First-principles data

YInGeMoS8 (space group I-4m2); DFT-LDA (remark: doubtful: it includes the strain energy of another functional's geometry); formation energy from the elements -0.68 eV per atom
Al3InAs4 (space group P-43m); r²SCAN (remark: doubtful: it includes the strain energy of another functional's geometry); formation energy from the elements -0.57 eV per atom
orthorhombic ordered Sn₀.₂Si₀.₃Ge₀.₅ (space group #44); GGA-PBEsol; formation energy from the elements 0.05 eV per atom
Sb₈Se₆Te₃S₃, free-standing 2D crystal; DFT-LDA; formation energy from the elements -0.17 eV per atom
orthorhombic tantalum tungsten silicide TaWSi₄ (space group #65); SevenNet-0 (machine-learned potential); formation energy from the elements -0.38 eV per atom
β-Mn2V2O7 (space group C2/m); r2SCAN+rVV10 (remark: not the ground state); formation energy from the elements -2.46 eV per atom
orthorhombic Ga₂AlAsSb₂ (space group #44); PET-MAD-S 1.6 (machine-learned potential); formation energy from the elements -0.31 eV per atom
orthorhombic hafnium platinum germanide HfPtGe₂ (space group #31); GGA-PBE; formation energy from the elements -0.50 eV per atom
hexagonal ordered GaSe₀.₅S₀.₅ (space group #187); PET-OMat-S+D3(BJ) (machine-learned potential); formation energy from the elements -0.63 eV per atom
orthorhombic Si₁₂C₁₀SnGe (space group #38); r²SCAN; formation energy from the elements -0.02 eV per atom
Na2TaNbO6 (space group R3); DFT-LDA (remark: doubtful: it includes the strain energy of another functional's geometry); formation energy from the elements -2.89 eV per atom
rhombohedral lead tin sulfide Pb₄SnS₅ (space group #166); PET-OMat-S (machine-learned potential); formation energy from the elements -0.53 eV per atom